Computed values

Q: What does DFT (PBE) give for a neutral S-on-Pt antisite in a sheet of PtS2 (36-atom cell)?
A: The valence band maximum below the vacuum level is 5.6 eV.

Q: What does PW91 give for the (010) surface of AlBN2 (space group Pmc21) (20.1 Å film)?
A: The valence band maximum below the vacuum level is 5.3 eV.

Task: estimate the rev-vdW-DF2 result for a (11-20) slab of SnSiGe2 (space group R3m) (film thickness: 8.3 Å, termination: H).
Answer: valence band maximum below the vacuum level 4.7 eV

Q: What does LAK give for a thin (11-20)-oriented layer of AlSb (ca. 11 Å thick, outermost antimony exchanged for phosphorus)?
A: The valence band maximum below the vacuum level is 5.6 eV.

Q: What does DFT (PBEsol) give for the (11-20) surface of CaTiO2Te (space group P3m1) (5.5 Å film)?
A: The valence band maximum below the vacuum level is 4.4 eV.

Task: estimate the HSE06 hybrid DFT result for the (110) surface of zinc-blende BP (space group F-43m) (14.4 Å film).
Answer: valence band maximum below the vacuum level 6.0 eV

Q: What does WC give for a (11-20) slab of InAlPSb (space group P3m1) (8.5 Å thick layer)?
A: The valence band maximum below the vacuum level is 4.9 eV.

Q: What does DFT-LDA give for a 2D sheet of AlSe (space group C2/m) (1-layer slab)?
A: The valence band maximum below the vacuum level is 5.3 eV.

Task: estimate the DFT (PBEsol) result for the (11-20) surface of ferroelectric LiTaO3 (space group R3c) (7.7 Å film).
Answer: valence band maximum below the vacuum level 7.0 eV

Q: What does DFT (PBEsol) give for a (010) slab of Rb4PdPtC4 (space group C2/m) (8.0 Å thick layer)?
A: The valence band maximum below the vacuum level is 2.6 eV.

Task: estimate the HSE06@PBE result for a 2D sheet of Mg2ZnCl6 (space group C2/m) (2 monolayers).
Answer: valence band maximum below the vacuum level 9.0 eV

Task: estimate the DFT (PBE) result for a (010) slab of Sc2GaN3 (space group Immm) (9.0 Å thick layer).
Answer: valence band maximum below the vacuum level 4.1 eV